First-principles data

Compound  Space group  System  Method  Result
MgO₄Ru  P2/c  -  r²SCAN  largest local moment 0.82 μ_B; μ_0M_s 0.00 T; lowest energy among non-FM spin configurations, referenced to FM -55 meV per magnetic atom
AuInY  P6̄2m  -  Ziman's formula (on r²SCAN's electron-phonon coupling, with PBEsol's spin-orbit correction)  (1/ρ)(dρ/dT) of the phonon-limited resistivity at 300 K in r2SCAN with any SOC correction 0.342 % per K
CaH₆Mg₂  P4/mmm  (100) facet  r²SCAN+rVV10  specific surface energy 0.6 J/m^2
CuMg5O6  C2/m  -  r²SCAN+U  largest local moment 0.71 μ_B; μ_0M_s 0.00 T; lowest energy among non-FM spin configurations, referenced to FM -3 meV per magnetic atom